Simulation summary

Calculations on an antimony atom occupying a zinc lattice site (SbZn) in wurtzite zinc monoxide (spin state with total moment 0 μB for defect charge +3 and 1 μB for defect charge +2, metastable form of the defect at charge +2) with r²SCAN (remark: one charge is never the lowest (negative U); such values missed their lab check) yield a lattice relaxation energy in charge state +3, starting from the relaxed structure of charge state +2 of 0.79 eV, a Huang–Rhys factor in charge state +3, starting from the geometry of charge state +2 of 16, an effective harmonic phonon energy of the q = +3 potential energy curve in the +3/+2 configuration coordinate diagram of 47 meV and an effective harmonic phonon energy of the q = +2 potential energy curve in the +3/+2 configuration coordinate diagram of 30 meV.
With DD-r2SCAN, we obtain for a gallium atom occupying an indium lattice site neighboring an indium vacancy (GaIn–VIn) in bixbyite diindium trioxide (space group Ia-3) (In sites: CN = 6 to O, d_avg = 2.19 Å, and CN = 6 to O, d_avg = 2.19 Å, M = 3 μB (q = +2), 2 μB (q = +1)) (remark: the same atoms are lower as another defect; such values missed their lab check) a lattice relaxation energy in charge state +2, starting from the relaxed structure of charge state +1 of 1.07 eV, a Huang–Rhys factor in charge state +2, starting from the geometry of charge state +1 of 34, an effective harmonic phonon energy of the q = +2 potential energy curve in the +2/+1 configuration coordinate diagram of 28 meV, a lattice relaxation energy in charge state +1, starting from the relaxed structure of charge state +2 of 1.17 eV, a Huang–Rhys factor in charge state +1, starting from the geometry of charge state +2 of 34 and an effective harmonic phonon energy of the q = +1 potential energy curve in the +2/+1 configuration coordinate diagram of 31 meV.
With HSE06, we obtain for a chromium atom occupying a tin lattice site (CrSn) in tetragonal rutile tin(IV) oxide (net spin moment: 2 μB for charge +2, 1 μB for charge +1) (remark: the spin is unsure; from an extrapolated curve; such values missed their lab check) a lattice relaxation energy in charge state +2, starting from the relaxed structure of charge state +1 of 1.15 eV and a Huang–Rhys factor in charge state +2, starting from the geometry of charge state +1 of 38.
Calculations on C on N's site next to interstitial H in β-Si3N4 (space group P63/m) (on the N site with 3 Si neighbours at a mean 1.73 Å, net spin 0 μB at charge +2 and 1 μB at charge +1, in a metastable form at charge +1) with DD-r2SCAN (remark: a lower electronic state was found; one charge is never the lowest (negative U); the pair isn't bound at some charges; such values missed their lab check) yield a lattice relaxation energy in charge state +2, starting from the relaxed structure of charge state +1 of 1.43 eV and a lattice relaxation energy in charge state +1, starting from the relaxed structure of charge state +2 of 3.56 eV.
With HISS, we obtain for Cu on Ge's site in rutile GeO2 (space group P42/mnm) (net spin 4 μB at charge +1 and 3 μB at charge 0) (remark: such values missed their lab check) a lattice relaxation energy in charge state +1, starting from the relaxed structure of charge state 0 of 1.29 eV, a Huang–Rhys factor in charge state +1, starting from the geometry of charge state 0 of 29, an effective harmonic phonon energy of the q = +1 potential energy curve in the +1/0 configuration coordinate diagram of 38 meV, a lattice relaxation energy in charge state 0, starting from the relaxed structure of charge state +1 of 1.27 eV, a Huang–Rhys factor in charge state 0, starting from the geometry of charge state +1 of 27 and an effective harmonic phonon energy of the q = 0 potential energy curve in the +1/0 configuration coordinate diagram of 41 meV.
Calculations on a carbon atom occupying an oxygen lattice site neighboring a potassium interstitial defect (C_O–K_i) in alpha-quartz silicon(IV) oxide (space group P3221) (spin state with total moment 2 μB for defect charge +1 and 1 μB for defect charge 0, metastable form of the defect at charge 0) with HSE06 (remark: such values missed their lab check) yield a lattice relaxation energy in charge state +1, starting from the relaxed structure of charge state 0 of 1.26 eV, a Huang–Rhys factor in charge state +1, starting from the geometry of charge state 0 of 32, an effective harmonic phonon energy of the q = +1 potential energy curve in the +1/0 configuration coordinate diagram of 32 meV, a lattice relaxation energy in charge state 0, starting from the relaxed structure of charge state +1 of 1.21 eV, a Huang–Rhys factor in charge state 0, starting from the geometry of charge state +1 of 30 and an effective harmonic phonon energy of the q = 0 potential energy curve in the +1/0 configuration coordinate diagram of 33 meV.
Calculations on a vanadium atom occupying a silicon lattice site neighboring a silicon vacancy in 4H-carborundum (hk configuration on the Si sublattice, M = 0 μB (q = +1) and 1 μB (q = 0), metastable geometry in the +1 charge state) with r²SCAN (remark: the same atoms are lower as another defect; the spin is unsure; may be a broken-symmetry spin state; one charge would lose its carrier to a band; such values missed their lab check) yield a lattice relaxation energy in charge state +1, starting from the relaxed structure of charge state 0 of 0.19 eV, a Huang–Rhys factor in charge state +1, starting from the geometry of charge state 0 of 2.5, an effective harmonic phonon energy of the q = +1 potential energy curve in the +1/0 configuration coordinate diagram of 56 meV, a lattice relaxation energy in charge state 0, starting from the relaxed structure of charge state +1 of 0.25 eV, a Huang–Rhys factor in charge state 0, starting from the geometry of charge state +1 of 3.2 and an effective harmonic phonon energy of the q = 0 potential energy curve in the +1/0 configuration coordinate diagram of 65 meV.
With r²SCAN, we obtain for Ga on As's site in zinc-blende GaAs (space group F-43m) (net spin 3 μB at charge +1 and 2 μB at charge 0) (remark: the spin is unsure; one charge would lose its carrier to a band; from an extrapolated curve; such values missed their lab check) a lattice relaxation energy in charge state +1, starting from the relaxed structure of charge state 0 of 0.18 eV and a Huang–Rhys factor in charge state +1, starting from the geometry of charge state 0 of 11.
With r²SCAN, we obtain for N on O's site in HfZrO4 (space group Pc) (on the O site with 2 Hf + 2 Zr neighbours at a mean 2.19 Å, net spin 1 μB at charge +6 and 0 μB at charge +5) (remark: it has rearranged away from the named sites; one charge is never the lowest (negative U); an unsure charge correction; one charge would lose its carrier to a band; a lower structure may be missing; such values missed their lab check) a lattice relaxation energy in charge state +6, starting from the relaxed structure of charge state +5 of 0.41 eV, a Huang–Rhys factor in charge state +6, starting from the geometry of charge state +5 of 9.5, an effective harmonic phonon energy of the q = +6 potential energy curve in the +6/+5 configuration coordinate diagram of 21 meV, a lattice relaxation energy in charge state +5, starting from the relaxed structure of charge state +6 of 0.99 eV, a Huang–Rhys factor in charge state +5, starting from the geometry of charge state +6 of 28 and an effective harmonic phonon energy of the q = +5 potential energy curve in the +6/+5 configuration coordinate diagram of 28 meV.
With DD-r2SCAN, we obtain for a tin atom occupying an indium lattice site neighboring a tungsten atom occupying an indium lattice site (SnIn–WIn) in indium gallium zinc oxide (space group P2/m) (ordered cations, on the In site with 6 O neighbours (mean 2.19 Å) and the In site with 6 O neighbours (mean 2.19 Å), spin 1 μB at q = +3 and 2 μB at q = +2, metastable configuration at q = +3) (remark: the pair isn't bound at some charges; such values missed their lab check) a lattice relaxation energy in charge state +3, starting from the relaxed structure of charge state +2 of 1.05 eV, a Huang–Rhys factor in charge state +3, starting from the geometry of charge state +2 of 25, an effective harmonic phonon energy of the q = +3 potential energy curve in the +3/+2 configuration coordinate diagram of 36 meV, a lattice relaxation energy in charge state +2, starting from the relaxed structure of charge state +3 of 1.09 eV, a Huang–Rhys factor in charge state +2, starting from the geometry of charge state +3 of 27 and an effective harmonic phonon energy of the q = +2 potential energy curve in the +3/+2 configuration coordinate diagram of 35 meV.
Calculations on a barium atom occupying a hafnium lattice site neighboring an oxygen vacancy (BaHf–VO) in monoclinic hafnium(IV) oxide (space group P21/c) (on O bonded to 3 Hf at 2.08 Å on average, magnetization 0 μB per cell at charge -2 and 1 μB per cell at charge -3) with r²SCAN (remark: a lower electronic state was found; one charge would lose its carrier to a band; from an extrapolated curve; such values missed their lab check) yield a lattice relaxation energy in charge state -3, starting from the relaxed structure of charge state -2 of 0.67 eV and a Huang–Rhys factor in charge state -3, starting from the geometry of charge state -2 of 17.
With HISS, we obtain for Cr on La's site in hexagonal La2O3 (space group P-3m1) (net spin 0 μB at charge +3 and 1 μB at charge +2) (remark: a lower electronic state was found; such values missed their lab check) a lattice relaxation energy in charge state +3, starting from the relaxed structure of charge state +2 of 1.26 eV, a Huang–Rhys factor in charge state +3, starting from the geometry of charge state +2 of 38, an effective harmonic phonon energy of the q = +3 potential energy curve in the +3/+2 configuration coordinate diagram of 29 meV, a lattice relaxation energy in charge state +2, starting from the relaxed structure of charge state +3 of 1.28 eV, a Huang–Rhys factor in charge state +2, starting from the geometry of charge state +3 of 38 and an effective harmonic phonon energy of the q = +2 potential energy curve in the +3/+2 configuration coordinate diagram of 30 meV.
Calculations on a molybdenum interstitial defect (Mo_i) in alpha-aluminum(III) oxide (net spin moment: 1 μB for charge +1, 0 μB for charge 0) with HSE06 (remark: such values missed their lab check) yield a lattice relaxation energy in charge state +1, starting from the relaxed structure of charge state 0 of 1.11 eV, a Huang–Rhys factor in charge state +1, starting from the geometry of charge state 0 of 13, an effective harmonic phonon energy of the q = +1 potential energy curve in the +1/0 configuration coordinate diagram of 80 meV, a lattice relaxation energy in charge state 0, starting from the relaxed structure of charge state +1 of 1.10 eV, a Huang–Rhys factor in charge state 0, starting from the geometry of charge state +1 of 13 and an effective harmonic phonon energy of the q = 0 potential energy curve in the +1/0 configuration coordinate diagram of 79 meV.
Calculations on B on Si's site in Si2N2O (space group Cmc21) (net spin 1 μB at charge 0 and 0 μB at charge -1) with HISS (remark: such values missed their lab check) yield a lattice relaxation energy in charge state 0, starting from the relaxed structure of charge state -1 of 1.09 eV, a Huang–Rhys factor in charge state 0, starting from the geometry of charge state -1 of 14, an effective harmonic phonon energy of the q = 0 potential energy curve in the 0/-1 configuration coordinate diagram of 72 meV, a lattice relaxation energy in charge state -1, starting from the relaxed structure of charge state 0 of 1.26 eV, a Huang–Rhys factor in charge state -1, starting from the geometry of charge state 0 of 14 and an effective harmonic phonon energy of the q = -1 potential energy curve in the 0/-1 configuration coordinate diagram of 82 meV.
Calculations on a hydrogen interstitial defect neighboring an oxygen interstitial defect (H_i–O_i) in zinc blende Si0.5Ge0.5 (space group F-43m) (ordered alloy, total magnetic moment 0 μB for q = +1 and 1 μB for q = 0, metastable configuration for q = +1) with DD-r2SCAN (remark: one charge is never the lowest (negative U); such values missed their lab check) yield a lattice relaxation energy in charge state +1, starting from the relaxed structure of charge state 0 of 0.75 eV and a lattice relaxation energy in charge state 0, starting from the relaxed structure of charge state +1 of 0.21 eV.
With r²SCAN, we obtain for a single vacancy neighboring an oxygen interstitial defect (V_Ge–O_i) in diamond-cubic germanium (space group Fd-3m) (net spin moment: 0 μB for charge 0, 1 μB for charge -1) (remark: depends on the cell's size; such values missed their lab check) a lattice relaxation energy in charge state 0, starting from the relaxed structure of charge state -1 of 0.06 eV, a Huang–Rhys factor in charge state 0, starting from the geometry of charge state -1 of 5.5, an effective harmonic phonon energy of the q = 0 potential energy curve in the 0/-1 configuration coordinate diagram of 11 meV, a lattice relaxation energy in charge state -1, starting from the relaxed structure of charge state 0 of 0.07 eV, a Huang–Rhys factor in charge state -1, starting from the geometry of charge state 0 of 6.3 and an effective harmonic phonon energy of the q = -1 potential energy curve in the 0/-1 configuration coordinate diagram of 12 meV.
With HISS, we obtain for Sb on Y's site in cubic Y2O3 (space group Ia-3) (on the Y site with 6 O neighbours at a mean 2.28 Å, net spin 0 μB at charge 0 and 1 μB at charge -1, in a metastable form at charge 0) (remark: one charge is never the lowest (negative U); from an extrapolated curve; such values missed their lab check) a lattice relaxation energy in charge state -1, starting from the relaxed structure of charge state 0 of 2.39 eV.
With HSE06, we obtain for substitutional bismuth neighboring substitutional platinum (BiSi–PtSi) in c-elemental silicon (net spin moment: 0 μB for charge +1, 1 μB for charge 0) (remark: the spin is unsure; such values missed their lab check) a lattice relaxation energy in charge state +1, starting from the relaxed structure of charge state 0 of 0.22 eV, a Huang–Rhys factor in charge state +1, starting from the geometry of charge state 0 of 18, an effective harmonic phonon energy of the q = +1 potential energy curve in the +1/0 configuration coordinate diagram of 12 meV, a lattice relaxation energy in charge state 0, starting from the relaxed structure of charge state +1 of 0.19 eV, a Huang–Rhys factor in charge state 0, starting from the geometry of charge state +1 of 16 and an effective harmonic phonon energy of the q = 0 potential energy curve in the +1/0 configuration coordinate diagram of 12 meV.
Calculations on an osmium atom occupying an aluminum lattice site (OsAl) in w-aluminium nitride (net spin moment: 0 μB for charge +1, 1 μB for charge 0) with HISS (remark: such values missed their lab check) yield a lattice relaxation energy in charge state +1, starting from the relaxed structure of charge state 0 of 0.86 eV, a Huang–Rhys factor in charge state +1, starting from the geometry of charge state 0 of 14, an effective harmonic phonon energy of the q = +1 potential energy curve in the +1/0 configuration coordinate diagram of 52 meV, a lattice relaxation energy in charge state 0, starting from the relaxed structure of charge state +1 of 0.84 eV, a Huang–Rhys factor in charge state 0, starting from the geometry of charge state +1 of 14 and an effective harmonic phonon energy of the q = 0 potential energy curve in the +1/0 configuration coordinate diagram of 50 meV.
With HISS, we obtain for a gold atom occupying a zirconium lattice site (AuZr) in monoclinic zirconium(IV) oxide (net spin moment: 0 μB for charge -1, 1 μB for charge -2) (remark: such values missed their lab check) a lattice relaxation energy in charge state -1, starting from the relaxed structure of charge state -2 of 1.50 eV, a Huang–Rhys factor in charge state -1, starting from the geometry of charge state -2 of 30, an effective harmonic phonon energy of the q = -1 potential energy curve in the -1/-2 configuration coordinate diagram of 45 meV, a lattice relaxation energy in charge state -2, starting from the relaxed structure of charge state -1 of 1.51 eV, a Huang–Rhys factor in charge state -2, starting from the geometry of charge state -1 of 35 and an effective harmonic phonon energy of the q = -2 potential energy curve in the -1/-2 configuration coordinate diagram of 40 meV.
Calculations on substitutional arsenic neighboring a hydrogen interstitial defect (As_C–H_i) in cubic diamond (carbon) (spin state with total moment 1 μB for defect charge +1 and 0 μB for defect charge 0, metastable form of the defect at charge +1) with HISS (remark: the pair isn't bound at some charges; such values missed their lab check) yield a lattice relaxation energy in charge state +1, starting from the relaxed structure of charge state 0 of 0.48 eV, a Huang–Rhys factor in charge state +1, starting from the geometry of charge state 0 of 8.3, an effective harmonic phonon energy of the q = +1 potential energy curve in the +1/0 configuration coordinate diagram of 58 meV, a lattice relaxation energy in charge state 0, starting from the relaxed structure of charge state +1 of 0.58 eV, a Huang–Rhys factor in charge state 0, starting from the geometry of charge state +1 of 7.6 and an effective harmonic phonon energy of the q = 0 potential energy curve in the +1/0 configuration coordinate diagram of 77 meV.
Calculations on Li on Ga's site next to Sc on Ga's site in wurtzite GaN (space group P63mc) (net spin 1 μB at charge -1 and 0 μB at charge -2) with HSE06 (remark: such values missed their lab check) yield a lattice relaxation energy in charge state -1, starting from the relaxed structure of charge state -2 of 0.56 eV, a Huang–Rhys factor in charge state -1, starting from the geometry of charge state -2 of 13, an effective harmonic phonon energy of the q = -1 potential energy curve in the -1/-2 configuration coordinate diagram of 36 meV, a lattice relaxation energy in charge state -2, starting from the relaxed structure of charge state -1 of 0.77 eV, a Huang–Rhys factor in charge state -2, starting from the geometry of charge state -1 of 16 and an effective harmonic phonon energy of the q = -2 potential energy curve in the -1/-2 configuration coordinate diagram of 43 meV.
Calculations on a nitrogen atom occupying a sulfur lattice site (NS) in zinc blende ZnS (net spin moment: 1 μB for charge 0, 0 μB for charge -1) with DD-r2SCAN (remark: from an extrapolated curve; such values missed their lab check) yield a lattice relaxation energy in charge state 0, starting from the relaxed structure of charge state -1 of 0.60 eV.
With HSE06, we obtain for a platinum atom occupying a magnesium lattice site (PtMg) in magnesium monoxide (space group Fm-3m) (net spin moment: 2 μB for charge 0, 1 μB for charge -1) (remark: such values missed their lab check) a lattice relaxation energy in charge state 0, starting from the relaxed structure of charge state -1 of 1.49 eV, a Huang–Rhys factor in charge state 0, starting from the geometry of charge state -1 of 26, an effective harmonic phonon energy of the q = 0 potential energy curve in the 0/-1 configuration coordinate diagram of 49 meV, a lattice relaxation energy in charge state -1, starting from the relaxed structure of charge state 0 of 1.50 eV, a Huang–Rhys factor in charge state -1, starting from the geometry of charge state 0 of 26 and an effective harmonic phonon energy of the q = -1 potential energy curve in the 0/-1 configuration coordinate diagram of 50 meV.